Simulation summary

* 4H-SiC(0001), with one H on each top Si atom, etch step (*C)SiH3 + H(g) → *CH + SiH3(g) (H• breaking the last Si-C back bond, from the C side; once the site has reacted with 2 H2), 0.98 nm² cell: r2SCAN+rVV10 (remark: may include the relief of strain in an etched pit; on the hexagonally stacked one of this polytype's two terraces) r(C–H) (newly formed bond, product) 1.08 angstrom
* hydroxylated α-cristobalite SiO$_2$(101) with 4.9 single silanols per nm², etch step (*CH2)SiF2(CH3) + HF(g) + H2O(g) → *CH3 + H2O(g) + SiF3(CH3)(g) (HF breaking the last Si-C back bond, with H2O as the proton's relay), surface unit cell of 1.63 nm²: r2SCAN+rVV10 length of the C–H bond formed in the reaction, in the product geometry 1.09 angstrom